Computed values

| crystal | symmetry | system | theory | theoretical bandgap [eV] |
|---|---|---|---|---|
| baryte-type CsMnO4 | - | (001) surface, 4.0 Å thick | HISS+SOC | 4.28 |
| BeAg2SnTeS3 | P1 | - | r2SCANh | 1.77 |
| Pd5Ag | - | (010)-oriented film, roughly 12 angstroms thick | PBEsol | 0.00 |
| Ru2NiAl3 | P4/mmm | (101) surface, 8.4 Å thick | WC | 0.00 |
| Ta3Nb5N12 | Pm | - | HISS | 0.00 |
| Ca2CuGe2 | C2/m | (010) surface, 6.5 Å thick | r2SCAN | 0.00 |
| NiCuAl2 | Fm-3m | - | HISS | 0.00 |
| WPd3Cu2 | P4/mmm | (110) surface, 7.8 Å film | HSE06 | 0.00 |
| MgAgPdZn | Pmmm | - | WC | 0.00 |
| LaScCu4 | P6/mmm | (10-10) surface, 14.6 Å thick | PBEsol | 0.00 |
| MgYTl | - | (10-10)-oriented film, around 13 angstroms thick, outermost thallium swapped out for gold | r2SCAN+rVV10 | 0.00 |
| SrLa3Ag2Zn2 | Cm | - | PBEsol | 0.00 |
| Cu2FeAlO4 | P-3m1 | (11-20) surface, 5.6 Å thick | HSE06 | 1.68 |
| SrIr2CuGa4 | R-3m | (11-20) surface, 4.2 Å film | HSE06 | 0.00 |
| InGaAl2P4 | I-42m | - | r2SCAN+rVV10 | 1.89 |
| CuAu5Sn4 | - | (110)-oriented film, around 12 angstroms thick, outermost tin swapped out for silicon | vdW-DF2 | 0.00 |